Calculated properties

We ran rev-vdW-DF2 on H$_2$O adsorbed on Mo(110) with a precoverage of 2.7 CH$_2$CHCH$_2$ nm⁻² (supercell area of 1.12 nm²) and found that its net adsorbate charge (Bader partitioning of the electron density) is -0.07 e, its work function change upon adsorption, ΔΦ is -0.12 eV and its highest harmonic vibrational frequency of the adsorbate is 3585 cm-1. We ran r2SCAN+rVV10 on the AlCl3 + chlorinated monoclinic HfO2(-111) system with 2.3 terminal and 6.9 bridging Cl per nm² (intact molecule, surface coverage 0.76 nm^-2) and found that its Bader net charge on the adsorbed molecule or its fragments is 0.00 e and its vacuum-level change caused by the adsorbate is 0.98 eV. We ran rev-vdW-DF2 on CHC adsorbed on Ru(0001) precovered with 5.9 N per nm² (1.02 nm² cell) and found that its net adsorbate charge (Bader partitioning of the electron density) is -0.63 e, its work function change upon adsorption, ΔΦ is -0.26 eV and its highest harmonic vibrational frequency of the adsorbate is 3050 cm-1. When TiI4 adsorbed on silicon (100)-(2×1) terminated with one H per dimer atom (intact molecule, surface coverage 0.85 nm^-2) is calculated with r2SCAN+rVV10, the Bader net charge on the adsorbed molecule or its fragments is 0.02 e and the vacuum-level change caused by the adsorbate is 0.00 eV. When Sr(C5Me5)2 adsorbed on α-cristobalite SiO2(101) with 4.9 single silanols per nm² (coverage 0.61 per nm², intact) is calculated with r2SCAN+rVV10 (remark: at best metastable, as a reacted form is lower in r2SCAN+rVV10), the Bader net charge on the adsorbed molecule or its fragments is 0.13 e and the vacuum-level change caused by the adsorbate is 0.25 eV. When N2H4 adsorbed on Ir(111) precovered with 11.6 F per nm² (1.03 nm² cell) is calculated with rev-vdW-DF2, the net adsorbate charge (Bader partitioning of the electron density) is 0.60 e, the work function change upon adsorption, ΔΦ is -1.22 eV and the highest harmonic vibrational frequency of the adsorbate is 3339 cm-1. When trimethylsilyldimethylamine adsorbed on unpassivated rhodium (111) (coverage 1.01 × 10¹⁴ cm⁻², molecular state) is calculated with r2SCAN+rVV10, the Bader net charge on the adsorbed molecule or its fragments is 0.12 e and the adsorption-induced work function change is -1.54 eV.